RPBE on r²SCAN+rVV10 geometries predicts that a short-circuited asymmetric capacitor of tetragonal PbTiO3 (001) (P4mm) on SrRuO3(001) with SrO termination, topped by Pd(001) (17 cation planes thick, ending in TiO2, cubic perovskite SrRuO3 and fcc Pd strained to fit the film, abrupt single-domain model, polarized toward the top interface) (remark: the same calculation in HSE06 missed its lab check; sensitive to spin; a band edge is near the Fermi level in r2SCAN+rVV10, so carriers may spill into the film) has an electron barrier (interface that the polarization points away from) of 1.17 eV, an electron barrier (interface that the polarization points toward) of -0.04 eV, a hole barrier (interface that the polarization points away from) of 0.48 eV and a hole barrier (interface that the polarization points toward) of 1.69 eV.
ωB97M-V//ωB97X-D3(BJ) gives the gas-phase ligand exchange MoH2Cl3 + AlH3 → MoH3Cl2 + AlH2Cl (remark: not checked against measurements) a reaction enthalpy at 298 K of -66.1 kJ/mol, a Gibbs energy of reaction at 100 °C and 1 bar of -67.3 kJ/mol, a Gibbs energy of reaction at 200 °C and 1 bar of -68.0 kJ/mol, a Gibbs energy of reaction at 300 °C and 1 bar of -68.7 kJ/mol and a Gibbs energy of reaction at 400 °C and 1 bar of -69.4 kJ/mol.
DFT (r2SCAN) predicts that Cu3Al (Pmmn) (with the a axis shorter than b) (remark: not checked against measurements) has a bulk ballistic conductance per area at 300 K (along [100]) of 1.05 ×10¹⁵ S/m².
optB88-vdW on rev-vdW-DF2 geometries gives an ordered monolayer of the carboxylic acid C13H23F3O2 (R-COOH → RCOO* + H*, R = 12,12,12-trifluorododecyl, H* on a surface anion) on bare anatase TiO2(101) (2.58 molecules per nm², 1 per cell) (remark: not checked against measurements) a reaction energy per molecule (from the uncoated surface and the gas, negative if favourable) of -2.78 eV.
DFT (r2SCAN) gives cubic BN (F-43m) with a 1.56% Si fraction on the B sublattice (1.3×10²¹ cm⁻³) (periodic array of neutral dopants, at the undoped r2SCAN lattice, no spin-orbit coupling) (remark: not checked against measurements) a Fermi level above the conduction band edge (undoped host with as many electrons in rigid bands) of 0.480 eV and a density of states at the Fermi level (undoped host with as many electrons in rigid bands) of 4.4e+21 per eV per cm³.
PBEsol ΔSCF on r²SCAN+rVV10 geometries predicts that a C atom (in C3H7AlO; bonded to 3 H and C; one of 2 alike) of the adsorbed product of the step O-H* + O-AlMe(OiPr)* → (O)2Al(OiPr)* + CH4 (earlier: AlMe2(OiPr) monomer binds at O-H and loses Me as CH4) on hydroxylated m-HfO2(-111) with terminal and bridging OH coverages of 2.3 and 2.3 nm⁻² (coverage 0.76 per nm²) (remark: not checked against measurements; the product may have lower forms) has a core-level C 1s binding-energy shift (relative to C bonded to 3 H and C in gaseous AlMe2(OiPr)) of -0.57 eV.
RPBE on r²SCAN+rVV10 geometries predicts that a shorted capacitor of polar (Pca21) HfO2 (001) between N-ended WN(0001) electrodes (8 cation planes thick, NiAs-type WN strained to fit the film, abrupt single-domain model, polarization counted from cubic fluorite) (remark: not checked against measurements; the electrode is strained by up to 6.7%; an electrode reconstructed) has an out-of-plane electric field in the film (negative if it opposes the polarization) of 17.7 MV/cm.
r²SCAN+rVV10 predicts that the reaction Ge-S + H2S → Ge-SH + H-S of one molecule with one Ge-S bond in amorphous GeS2 (at one 2.21 Å bond picked as typical, with the attacked Ge bonded to 4 S, and the leaving S to 2 Ge at an angle of 98° to the bond) (remark: not checked against measurements; a learned potential made the glass) has an energy of the molecule beside the bond before it reacts (relative to the free gas and the empty glass) of 0.32 eV.
rev-vdW-DF2 gives the reaction Ir(EtCp)(chd)* + H* → Ir(chd)* + EtCpH* on Ir(211) precovered with 5.5 H per nm² (1.82 nm² cell, EtCpH: 1-ethylcyclopentadiene, chd: 1,3-cyclohexadiene) a Ir-C distance in the transition state (breaking bond) of 2.51 Å, a C-H distance in the transition state (forming bond) of 1.47 Å, a magnitude of the transition state's imaginary frequency (rigid slab) of 783 cm-1, a net Bader charge on the adsorbate in the transition state of 0.21 e and a zero-point correction to the forward barrier of -0.01 eV.
r²SCAN+rVV10 gives SF6 on hydroxylated wurtzite-phase ZnO(0001) carrying 5.6 μ-OH groups per nm² (coverage 0.92 per nm², intact) (remark: not checked against measurements; the slab has an unscreened polarization field) an adsorption energy (negative if bound) of -0.35 eV.
DFT (r2SCAN) predicts that an O atom (bonded to 1 In and 2 Zn; 3.02 Å from the defect) at interstitial H (charge -1; as H on metal; nearest metals In at 1.8 Å, In at 2.1 Å, In at 2.4 Å, Zn at 3.0 Å and Zn at 3.1 Å) in In-Zn-O in the amorphous phase (In:Zn at. ratio 2:1) (remark: such values missed their lab check; a learned potential made the glass; usually not the lowest form at this charge) has a quadrupole coupling C_Q of ¹⁷O of 5.45 MHz and a field-gradient asymmetry η of 0.31.
r²SCAN-D4//ωB97X-D3(BJ) gives the gas-phase ligand-exchange reaction Pt(acac)2 + BCl3 → Pt(acac)Cl + BCl2OC(CH3)(CHC(CH3)(O)) (acac: acetylacetonate) (remark: not checked against measurements) a transition-state enthalpy at 298 K (relative to the separated reactants, singlet path, step 1 of 2) of 36.9 kJ/mol.
RPBE gives an In adatom on Pt(111) (unreacted with the surface) (remark: the same calculation in r2SCAN+rVV10 missed its lab check) a binding energy against the free atom (positive if bound) of 3.26 eV.
PBEsol on HSE06 geometries gives Ga substituting for Sn paired with Al substituting for Sn (Ga(Sn)–Al(Sn)) in tetragonal rutile stannic oxide (charge -1, spin 1/2, about Cs symmetry, nucleus: Al with 6 O at 1.87 to 2.09 Å, part of the defect, 2.09 Å from the atom with the most spin) (remark: the isotropic part lacks core polarization) an isotropic ²⁷Al hyperfine coupling a of -14.1 MHz and an axial ²⁷Al hyperfine coupling b (A∥ = a + 2b) of 0.49 MHz.
r²SCAN+rVV10//rev-vdW-DF2 predicts that SiH4 on the Si-terminated PtSi(011) surface (axes b < a < c) with a precoverage of 5.7 F per nm² (1.58 nm² cell) (remark: the same calculation in rev-vdW-DF2 missed its lab check on clean surfaces; the surface itself rearranges; the layer rearranges into a lower form than its reference; it may split as it lands) has an adsorption energy (negative if bound) of -0.29 eV and a change in adsorption energy from the clean surface (positive if weaker) of -0.05 eV.
ωB97M-V//r²SCAN+rVV10 predicts that the reaction Sn* + 4 F* + 3 H(Me2amd)(g) → Sn vacancy + SnF(Me2amd)3(g) + 3 HF(g) (Me2amd = N,N'-dimethylacetamidinate) at a top Sn atom (originally bonded to 6 F) on SnF4(001) (1.65 nm² cell) (remark: r2SCAN+rVV10 missed its lab check on which materials etch) has an overall reaction energy per atom removed of 4.22 eV.
DD-r²SCAN gives C substituting for N paired with Al substituting for Si (C(N)–Al(Si)) in β-silicon nitride (P6_3/m) (in its lowest form at each charge) (remark: not checked against measurements) a lowest principal value of the elastic dipole (positive if it expands the crystal) (charge 0) of -4.6 eV, a middle principal value of the elastic dipole (positive if it expands the crystal) (charge 0) of 13.3 eV and a highest principal value of the elastic dipole (positive if it expands the crystal) (charge 0) of 16.7 eV.
DFT (r2SCAN) gives the La_Hf substitutional defect in the TiN(001)/m-HfO2(010)/TiN(001) heterostructure with 7.5 O/nm² in excess (10.8 Å from the electrode's outer plane at interface 2, in the monoclinic HfO2, at a site bonded to 7 O, 9.4×10¹³ per cm²) (remark: one site in one model) a charge state at the electrode's Fermi level of -1 e, a number of Bader electrons that the electrode gains from the defect of -0.32, a Bader charge of the La atom of 2.14 e and a length of the La atom's shortest bond, to O of 2.240 Å.
r²SCAN+rVV10 gives the reaction Si-N + H2S → Si-SH + H-N of one molecule with one Si-N bond in amorphous Si2N2O (at one 1.73 Å bond picked as typical, with the attacked Si bonded to 1 O and 3 N, and the leaving N to 3 Si at angles of 108° and 111° to the bond) (remark: this method missed its lab check on reaction energies; a learned potential made the glass; the attacked bond doesn't fully break) a free energy of reaction (each gas at 1 bar, 25 °C) of 4.14 eV, a free energy of reaction (each gas at 1 bar, 400 °C) of 4.81 eV and a free energy of reaction (each gas at 1 bar, 900 °C) of 5.66 eV.
PBEsol on HSE06 geometries gives interstitial H (charge +1; 0.2 Å into the monoclinic HfO2 from the interface; nearest its centre are H at 0.0 Å, O at 1.0 Å and O at 1.9 Å) in a stack of m-HfO2(001) on a-SiO2 (remark: atoms' shifts narrowly missed their lab check; one small model of the interface) an initial-state O 1s binding-energy shift caused by the defect (one atom 1.0 Å from the defect's centre) of 1.42 eV, an initial-state O 1s binding-energy shift caused by the defect (one atom 1.9 Å from the defect's centre) of 0.54 eV, an initial-state O 1s binding-energy shift caused by the defect (one atom 2.4 Å from the defect's centre) of 0.29 eV, an initial-state Hf 4f binding-energy shift caused by the defect (one atom 2.6 Å from the defect's centre) of 0.67 eV, an initial-state Hf 4f binding-energy shift caused by the defect (one atom 2.7 Å from the defect's centre) of 0.72 eV and an initial-state O 1s binding-energy shift caused by the defect (one atom 2.8 Å from the defect's centre) of 0.32 eV.
r²SCAN+rVV10 predicts that a Pca2_1 Hf0.5Zr0.5O2 (001) slab in vacuum (6 cation layers) (polar axis c, Hf and Zr in alternate planes, with 1 × (O replaced by N on the positive face and H⁺ added on the negative face) per 26 Å² cell) (remark: not checked against measurements; rough, as the bare film leaves this phase) has an energy change from the bare film (per pair of charges put on the faces, taking up NH3 and giving off H2O, negative if favorable) of 2.899 eV.
DFT (r2SCAN) gives an O atom (bonded to 1 In, 1 Ga and 1 Zn; 3.98 Å from the defect) at an O vacancy holding one H (charge -1; as H on metal; the missing O was bonded to 2 In, 1 Ga and 1 Zn; nearest metals Zn at 1.8 Å, Ga at 2.0 Å, In at 2.2 Å, In at 2.6 Å and In at 3.3 Å) in amorphous oxide with a metal composition of In:Ga:Zn = 3:2:1 (remark: not checked against measurements; a learned potential made the glass; it may ionize in a larger cell; metals trap two of the electrons, and in HSE06 such forms are almost never as stable as charge +1; includes a lasting rearrangement of the glass; without the cell's charged background, about 0.2 eV higher per unit of positive charge; with the core hole its sign may differ) an initial-state O 1s binding-energy shift (relative to its element's mean in the defect-free film) of -0.10 eV and an initial-state O 1s binding-energy shift (relative to the same atom without the defect) of 0.08 eV.
r²SCAN ΔSCF on r²SCAN+rVV10 geometries predicts that an O atom (in CH2O; bonded to H and C, and to Ta of the surface) of reacted HCOOH (split into CH2O (on Ta) and O (on Ta)) on bare θ-TaN(0001), ending in Ta (coverage 1.12 per nm²) (remark: not checked against measurements; the surface is metastable, as it has a lower form; other products may be lower) has a core-level O 1s binding-energy shift (relative to O bonded to H and C in gaseous HCOOH, after adding the adsorbate-free surface's work function) of -2.95 eV, an initial-state part of the O 1s shift (relative to O bonded to H and C in gaseous HCOOH, after adding the adsorbate-free surface's work function) of 1.01 eV and a final-state (screening) part of the O 1s shift (relative to O bonded to H and C in gaseous HCOOH, after adding the adsorbate-free surface's work function) of -3.96 eV.
DFT (r2SCAN) predicts that molybdenum disilicide (P6_222) (C40 structure, in tension along [0001], other stresses relaxed) (remark: treated as a metal, though r2SCAN gives it a small gap) has a volume change (at 1% tensile strain) of 0.5 %, a volume change (at 2.5% tensile strain) of 1.3 %, a volume change (at 5% tensile strain) of 2.7 %, a volume change (at 7.5% tensile strain) of 4.1 %, a volume change (at 10% tensile strain) of 5.6 % and a volume change (at 12.5% tensile strain) of 7.2 %.